YPdIn in Pnma was studied in DFT-PBE, where its total magnetic moment per atom equals 0.00 μB/atom. MnOF in P41212, tetragonal was studied in r²SCAN+rVV10, where its mean atomic volume equals 10.5 Å³ per atom.